With PBEsol+DMFT, we obtain for Ti3MnFe2 [P4/mmm] (at 4 GPa) a largest screened d-shell local moment in the paramagnetic phase of 0.441 Bohr magnetons, a max. d-shell μ_inst of 1.920 Bohr magnetons and a mass enhancement m*/m of 1.403.
With PBEsol+DMFT, we obtain for HfTaNbAu [#216] a largest screened d-shell local moment in the paramagnetic phase of 0.078 Bohr magnetons, a max. d-shell μ_inst of 1.687 Bohr magnetons and a mass enhancement m*/m of 1.027.
With PBEsol+DMFT, we obtain for Ta3NbHf2C6 [P3m1] a largest screened d-shell local moment in the paramagnetic phase of 0.000 Bohr magnetons, a max. d-shell μ_inst of 1.654 Bohr magnetons and a mass enhancement m*/m of 1.013.
Calculations on ordered Zr0.75Ti0.25O2 [#215] (biaxial ε∥ = -1.6%, (001) plane) with PBEsol+DMFT yield a largest screened d-shell local moment in the paramagnetic phase of 0.022 Bohr magnetons and a max. d-shell μ_inst of 1.180 Bohr magnetons.
Calculations on AuCoSe2 [#194] with PBEsol+DMFT yield a largest screened d-shell local moment in the paramagnetic phase of 0.066 Bohr magnetons, a max. d-shell μ_inst of 1.299 Bohr magnetons and a mass enhancement m*/m of 1.168.
With PBEsol+DMFT, we obtain for LaCoSi2 [#63] a largest screened d-shell local moment in the paramagnetic phase of 0.377 Bohr magnetons, a max. d-shell μ_inst of 1.413 Bohr magnetons and a mass enhancement m*/m of 1.570.
Calculations on TaZr2MoP4 [#25] with PBEsol+DMFT yield a largest screened d-shell local moment in the paramagnetic phase of 0.092 Bohr magnetons, a max. d-shell μ_inst of 1.746 Bohr magnetons and a mass enhancement m*/m of 1.018.
Calculations on CoPdNi4 [#156] with PBEsol+DMFT yield a largest screened d-shell local moment in the paramagnetic phase of 1.274 Bohr magnetons, a max. d-shell μ_inst of 1.778 Bohr magnetons and a mass enhancement m*/m of 2.653.
Calculations on Ta5NbCN2 [#156] with PBEsol+DMFT yield a largest screened d-shell local moment in the paramagnetic phase of 0.073 Bohr magnetons, a max. d-shell μ_inst of 1.687 Bohr magnetons and a mass enhancement m*/m of 1.019.
Calculations on rutile MoO2 [#136] (sheared by +1.2% between the [110] and [001] axes) with PBEsol+DMFT yield a largest screened d-shell local moment in the paramagnetic phase of 1.654 Bohr magnetons and a max. d-shell μ_inst of 2.139 Bohr magnetons.
With PBEsol+DMFT, we obtain for NbWSiC3 [#156] a largest screened d-shell local moment in the paramagnetic phase of 0.086 Bohr magnetons, a max. d-shell μ_inst of 1.621 Bohr magnetons and a mass enhancement m*/m of 1.030.
Calculations on CrFePt2 [I-4m2] with PBEsol+DMFT yield a largest screened d-shell local moment in the paramagnetic phase of 3.453 Bohr magnetons and a max. d-shell μ_inst of 3.724 Bohr magnetons.
Calculations on V5Fe3 [#65] with PBEsol+DMFT (remark: doubtful: the result may owe much to the strain of another method's geometry) yield a largest screened d-shell local moment in the paramagnetic phase of 0.571 Bohr magnetons, a max. d-shell μ_inst of 1.909 Bohr magnetons and a mass enhancement m*/m of 1.609.
Calculations on VP2 [#191] with PBEsol+DMFT yield a largest screened d-shell local moment in the paramagnetic phase of 0.458 Bohr magnetons, a max. d-shell μ_inst of 1.923 Bohr magnetons and a mass enhancement m*/m of 1.349.
Calculations on Mn2Fe4AlSn5 [#71] with PBEsol+DMFT yield a largest screened d-shell local moment in the paramagnetic phase of 2.858 Bohr magnetons and a max. d-shell μ_inst of 3.161 Bohr magnetons.
With PBEsol+DMFT, we obtain for La2Fe2MnRhSi4 [#21] a largest screened d-shell local moment in the paramagnetic phase of 0.898 Bohr magnetons, a max. d-shell μ_inst of 2.132 Bohr magnetons and a mass enhancement m*/m of 1.578.
Calculations on VIrO4 [Cmmm] with PBEsol+DMFT yield a largest screened d-shell local moment in the paramagnetic phase of 1.697 Bohr magnetons, a max. d-shell μ_inst of 2.177 Bohr magnetons and a mass enhancement m*/m of 1.436.
Calculations on TiIrAgAl6 [#99] with PBEsol+DMFT yield a largest screened d-shell local moment in the paramagnetic phase of 0.180 Bohr magnetons, a max. d-shell μ_inst of 1.692 Bohr magnetons and a mass enhancement m*/m of 1.082.
Calculations on Ta2V2CN3 [#156] with PBEsol+DMFT yield a largest screened d-shell local moment in the paramagnetic phase of 0.213 Bohr magnetons, a max. d-shell μ_inst of 1.720 Bohr magnetons and a mass enhancement m*/m of 1.185.
Calculations on HfTi2N2 [#71] (at 10 GPa) with PBEsol+DMFT yield a largest screened d-shell local moment in the paramagnetic phase of 0.070 Bohr magnetons, a max. d-shell μ_inst of 1.503 Bohr magnetons and a mass enhancement m*/m of 1.134.
Calculations on YLuCo4Ge4 [#65] with PBEsol+DMFT yield a largest screened d-shell local moment in the paramagnetic phase of 0.181 Bohr magnetons, a max. d-shell μ_inst of 1.406 Bohr magnetons and a mass enhancement m*/m of 1.328.
Calculations on Zr2Mo3Ir [#166] with PBEsol+DMFT yield a largest screened d-shell local moment in the paramagnetic phase of 0.057 Bohr magnetons, a max. d-shell μ_inst of 1.768 Bohr magnetons and a mass enhancement m*/m of 1.065.
Calculations on Ta3W4Mo [Pmm2] with PBEsol+DMFT yield a largest screened d-shell local moment in the paramagnetic phase of 0.041 Bohr magnetons, a max. d-shell μ_inst of 1.740 Bohr magnetons and a mass enhancement m*/m of 1.010.
Calculations on WMn2Pt [#123] with PBEsol+DMFT yield a largest screened d-shell local moment in the paramagnetic phase of 1.038 Bohr magnetons, a max. d-shell μ_inst of 2.222 Bohr magnetons and a mass enhancement m*/m of 2.300.